Computed values

DFT-PBEsol gives the band of the Si-O stretch of OH bonded to In and Si (one mode per cell) at the reacting site after the step O-H* + InMe3 → O-InMe2* + CH4 on SiO2(101) (α-cristobalite, 4.9 single silanols/nm²) (1.6 nm² supercell) (remark: such values missed their lab check in r2SCAN+rVV10; the product may have lower forms) a harmonic frequency of 844 1/cm.